First-principles data

- C7H6N4S (P-1, no. 2), under an applied pressure of 1 GPa: r2SCAN+D3(BJ) minimum optical phonon frequency ω_min at the Γ point (imaginary modes negative) 58.58 1/cm
- fergusonite LaNbO4 (C2/c), +1.5% shear strain between [100] and [010]: HSE06 average electron effective mass 1.13 m₀